Simulation summary

MgHf4S8 [C2/m], P substituting for S (site 2 of 3), 1 in 16; r2SCAN; DOS near E_F (about ±0.4 eV): 0.313 states/eV per atom
ZrTi₂O₆ [C2], Zr_Ti⁰ defect, simulation box of 36 atoms; evGW@r2SCAN; calculated largest E_g near the Fermi energy: 7.619 eV; calculated HOMO-LUMO energy gap ΔE_HL: 7.619 eV
spinel zinc gallium oxide [Fd3̄m], Bi_Zn defect, 1-in-4 replacement; vdW-DF-cx (remark: doubtful: it includes the strain energy of another functional's geometry); substitution energy E_sub: 3.7 eV
UIr₂Ge₂(100) [P4/nmm], film 6.2 angstroms in thickness; PBEsol (remark: not the ground state); average nearest-neighbor distance: 2.530 Å; slab thickness d between the centres of the outermost atoms: 5.411 Å; shortest interatomic distance: 2.353 Å
ZrS2 [P63mc]; mBJ; calculated largest E_g near the Fermi energy: 1.508 eV; calculated HOMO-LUMO energy gap ΔE_HL: 1.508 eV [lab value: ZrS2 (phase not stated): band gap = 1.68 eV (single crystal, 298 K, indirect, E perpendicular to c, optical transmission)]
TaRh₃ [P6₃/mmc]; rVV10; DOS near E_F (about ±0.4 eV): 0.798 states/eV per atom
FeNi₅(101) [P4/mmm], film 11.9 angstroms in thickness; HSEsol; max. atomic spin moment m_s: 3.330 μB
ScS [P63/mmc], In substituting for Sc, 1 in 16; r2SCAN; DOS near E_F (about ±0.4 eV): 0.416 states/eV per atom
MgZr₂In [P4/mmm]; rVV10; DOS near E_F (about ±0.4 eV): 0.855 states/eV per atom
cobalt phosphoselenide(001) [P2₁3], film 13.8 angstroms in thickness; r2SCAN; surface energy γ: 1.1 J m⁻²
TiWB2 [Pmc21], (010) surface, 4.5 Å film; PBEsol; DOS near E_F (about ±0.2 eV): 0.550 states/eV per atom
MnAuSe4 [P2/m], Cd substituting for Mn, 25% Cd; PBEsol; lattice constant a: 4.918 Å; lattice constant b: 3.728 Å; c lattice constant: 6.994 Å; doped-site bond distance d_avg, averaged over the 6 nearest neighbours: 2.748 Å; lattice volume change on a per-atom basis: 2.992 %